Simulation summary

According to r2SCAN, rhombohedral lanthanum cerium actinium nitride (LaCe3Ac4N8) (space group R-3m, rhombohedral) has a La 5d PDOS at E_F (states/eV/La atom) of 0.21, a La 4f PDOS at E_F (states/eV/La atom) of 0.031, a Ce 5d PDOS at E_F (states/eV/Ce atom) of 0.20, a Ce 4f PDOS at E_F (states/eV/Ce atom) of 2.53, an Ac 6d PDOS at E_F (states/eV/Ac atom) of 0.33 and an Ac 5f PDOS at E_F (states/eV/Ac atom) of 0.042.
According to r2SCAN+rVV10, tetragonal lanthanum tin selenide (La5SnSe4) (space group I4/m, tetragonal) has a La 5d PDOS at E_F (states/eV/La atom) of 0.66, a La 4f PDOS at E_F (states/eV/La atom) of 0.15, a Sn 5s PDOS at E_F (states/eV/Sn atom) of 0.004, a Sn 5p PDOS at E_F (states/eV/Sn atom) of 0.22 and a Se 4p PDOS at E_F (states/eV/Se atom) of 0.055.
At the r2SCAN level, orthorhombic intermetallic Ca3Zn2In (space group Cmmm, orthorhombic) shows a Ca 3d PDOS at E_F (states/eV/Ca atom) of 0.53, a Zn 3d PDOS at E_F (states/eV/Zn atom) of 0.005, an In 5s PDOS at E_F (states/eV/In atom) of 0.040 and an In 5p PDOS at E_F (states/eV/In atom) of 0.47.
According to r2SCAN, triclinic intermetallic Cu8Au2Ga (space group P-1, triclinic) has a Cu 3d PDOS at E_F (states/eV/Cu atom) of 0.10, an Au 5d PDOS at E_F (states/eV/Au atom) of 0.087, a Ga 4s PDOS at E_F (states/eV/Ga atom) of 0.11 and a Ga 4p PDOS at E_F (states/eV/Ga atom) of 0.46.
According to r2SCAN, tetragonal intermetallic TiV2Rh9 (space group P4/mmm, tetragonal) has a Ti 3d PDOS at E_F (states/eV/Ti atom) of 0.32, a V 3d PDOS at E_F (states/eV/V atom) of 0.52 and a Rh 4d PDOS at E_F (states/eV/Rh atom) of 0.50.
According to r2SCAN, cubic intermetallic TcBe22 (space group Fd-3m, cubic) has a Tc 4d PDOS at E_F (states/eV/Tc atom) of 0.50.
At the r2SCAN level, tetragonal intermetallic ZrRu5Al4 (space group P4/mmm, tetragonal) shows a Zr 4d PDOS at E_F (states/eV/Zr atom) of 0.28, a Ru 4d PDOS at E_F (states/eV/Ru atom) of 1.13 and an Al 3p PDOS at E_F (states/eV/Al atom) of 0.23.
According to r2SCAN, orthorhombic intermetallic Fe3Ni (space group Immm, orthorhombic) has a Fe 3d PDOS at E_F (states/eV/Fe atom) of 0.58 and a Ni 3d PDOS at E_F (states/eV/Ni atom) of 0.96.
At the r2SCAN level, orthorhombic intermetallic Mo2Rh3Ir3 (space group Amm2, orthorhombic) shows a Mo 4d PDOS at E_F (states/eV/Mo atom) of 0.69, a Rh 4d PDOS at E_F (states/eV/Rh atom) of 0.70 and an Ir 5d PDOS at E_F (states/eV/Ir atom) of 0.52.
According to r2SCAN, tetragonal intermetallic La2PtGa7 (space group P-4m2, tetragonal) has a La 5d PDOS at E_F (states/eV/La atom) of 0.54, a La 4f PDOS at E_F (states/eV/La atom) of 0.12, a Pt 5d PDOS at E_F (states/eV/Pt atom) of 0.28, a Ga 4s PDOS at E_F (states/eV/Ga atom) of 0.053 and a Ga 4p PDOS at E_F (states/eV/Ga atom) of 0.22.
At the r2SCAN level, cubic intermetallic CoRuZnSn (space group F-43m, cubic) shows a Co 3d PDOS at E_F (states/eV/Co atom) of 0.35, a Ru 4d PDOS at E_F (states/eV/Ru atom) of 0.39, a Zn 3d PDOS at E_F (states/eV/Zn atom) of 0.013, a Sn 5s PDOS at E_F (states/eV/Sn atom) of 0.017 and a Sn 5p PDOS at E_F (states/eV/Sn atom) of 0.16.
According to r2SCAN, monoclinic scandium rhodium silicide (Sc3RhSi3) (space group C2/m, monoclinic) has a Sc 3d PDOS at E_F (states/eV/Sc atom) of 0.64, a Rh 4d PDOS at E_F (states/eV/Rh atom) of 0.50 and a Si 3p PDOS at E_F (states/eV/Si atom) of 0.22.
According to r2SCAN, La2Pd3AuGe4 (space group P-4m2) has a La 5d PDOS at E_F (states/eV/La atom) of 0.58, a La 4f PDOS at E_F (states/eV/La atom) of 0.097, a Pd 4d PDOS at E_F (states/eV/Pd atom) of 0.24, an Au 5d PDOS at E_F (states/eV/Au atom) of 0.13, a Ge 4s PDOS at E_F (states/eV/Ge atom) of 0.053 and a Ge 4p PDOS at E_F (states/eV/Ge atom) of 0.39.
According to r2SCAN, orthorhombic intermetallic Ba3ZnIn4 (space group Pmmn, orthorhombic) has a Ba 5d PDOS at E_F (states/eV/Ba atom) of 0.61, a Zn 3d PDOS at E_F (states/eV/Zn atom) of 0.007, an In 5s PDOS at E_F (states/eV/In atom) of 0.018 and an In 5p PDOS at E_F (states/eV/In atom) of 0.36.
According to r2SCAN, orthorhombic intermetallic Zr6FeRh5 (space group Cmmm, orthorhombic) has a Zr 4d PDOS at E_F (states/eV/Zr atom) of 0.72, a Fe 3d PDOS at E_F (states/eV/Fe atom) of 0.40 and a Rh 4d PDOS at E_F (states/eV/Rh atom) of 0.63.
At the r2SCAN+U level, monoclinic sodium manganese ruthenium oxide (Na2MnRuO6) (space group P21/c, monoclinic) shows a Mn 3d PDOS at E_F (states/eV/Mn atom) of 0.15, a Ru 4d PDOS at E_F (states/eV/Ru atom) of 1.16 and an O 2p PDOS at E_F (states/eV/O atom) of 0.33.
At the r2SCAN level, tetragonal intermetallic Sr2LaPd2 (space group P4/mbm, tetragonal) shows a Sr 4d PDOS at E_F (states/eV/Sr atom) of 0.53, a La 5d PDOS at E_F (states/eV/La atom) of 1.33, a La 4f PDOS at E_F (states/eV/La atom) of 0.062 and a Pd 4d PDOS at E_F (states/eV/Pd atom) of 0.17.
According to r2SCAN, hexagonal intermetallic Ca2Pd7In12 (space group P-6, hexagonal) has a Ca 3d PDOS at E_F (states/eV/Ca atom) of 0.28, a Pd 4d PDOS at E_F (states/eV/Pd atom) of 0.17, an In 5s PDOS at E_F (states/eV/In atom) of 0.053 and an In 5p PDOS at E_F (states/eV/In atom) of 0.36.
According to r2SCAN, hexagonal intermetallic Mo2Rh3Pt3 (space group P-6m2, hexagonal) has a Mo 4d PDOS at E_F (states/eV/Mo atom) of 1.46, a Rh 4d PDOS at E_F (states/eV/Rh atom) of 1.25 and a Pt 5d PDOS at E_F (states/eV/Pt atom) of 0.68.
According to r2SCAN+rVV10, orthorhombic BaAg2SbSe4 (space group I222, orthorhombic) has an Ag 4d PDOS at E_F (states/eV/Ag atom) of 0.041, a Ba 5d PDOS at E_F (states/eV/Ba atom) of 0.057, a Sb 5s PDOS at E_F (states/eV/Sb atom) of 0.27, a Sb 5p PDOS at E_F (states/eV/Sb atom) of 0.019 and a Se 4p PDOS at E_F (states/eV/Se atom) of 0.27.
According to r2SCAN, tetragonal intermetallic TaPd14Cu (space group P4/mmm, tetragonal) has a Ta 5d PDOS at E_F (states/eV/Ta atom) of 0.23, a Pd 4d PDOS at E_F (states/eV/Pd atom) of 0.84 and a Cu 3d PDOS at E_F (states/eV/Cu atom) of 0.14.
At the r2SCAN level, orthorhombic intermetallic Hf2Ti3Sn (space group Fmmm, orthorhombic) shows a Hf 5d PDOS at E_F (states/eV/Hf atom) of 0.54, a Ti 3d PDOS at E_F (states/eV/Ti atom) of 0.69, a Sn 5s PDOS at E_F (states/eV/Sn atom) of 0.029 and a Sn 5p PDOS at E_F (states/eV/Sn atom) of 0.15.
According to r2SCAN, orthorhombic intermetallic ZrMnFe (space group Imma, orthorhombic) has a Zr 4d PDOS at E_F (states/eV/Zr atom) of 0.32, a Mn 3d PDOS at E_F (states/eV/Mn atom) of 0.81 and a Fe 3d PDOS at E_F (states/eV/Fe atom) of 0.71.
According to r2SCAN, tetragonal intermetallic Mn6NiPt (space group P4/mmm, tetragonal) has a Mn 3d PDOS at E_F (states/eV/Mn atom) of 0.35, a Ni 3d PDOS at E_F (states/eV/Ni atom) of 0.22 and a Pt 5d PDOS at E_F (states/eV/Pt atom) of 0.095.